{"formula": "zinc-blende GaAs", "sg": "F-43m", "case": "Pd on Ga's site, charge -1", "xc": "r2SCAN + T-matrix", "remark": "not checked against measurements; the defect's scattering is probably a little low; a charged defect's resonance can depend on the cell's size; rough, as its electronic state depends on the k-points; rough, as an atom is too loosely held to be harmonic; sensitive to a small gap between the defect's levels", "f_res,min from the phonon scattering phase shifts, sharp or broad resonance [THz]": 1.0}